Simulation summary

fluorinated bixbyite In2O3(111), with 3.4 bridging F per nm², recoil ejection of O from the surface, kick along the outward normal to the O atom, which has 3 O-In bonds to the surface and lies 0.63 Å below the highest atom, 1.78 nm² cell at 0 K / r2SCAN molecular dynamics (remark: not checked against measurements) / outward kinetic energy left to the O once it has escaped (estimated after a recoil of 6.958 eV): 0.15 eV / outward kinetic energy left to the O once it has escaped (estimated after a recoil of 9.058 eV): 2.48 eV